(0001) cleavage through a layer of substitutional Y on Ru sites in Ru (space group P6$_{3}$/mmc) (1 Y per 4 primitive in-plane unit cells (planar density 3.95 × 10¹⁴ cm⁻²), electrically neutral cell, fracture plane between layers initially 2.13 Å apart) was studied in r2SCAN (remark: not checked against measurements), where its rigid ΔW$_{sep}$ per Y atom (doped minus pure crystal) equals -1.38 eV, its maximum traction under rigid separation equals 32.3 GPa and its change in peak cohesive stress (σ$_{max}$ − σ$_{max}$,pure)/σ$_{max}$,pure equals -18.4 %.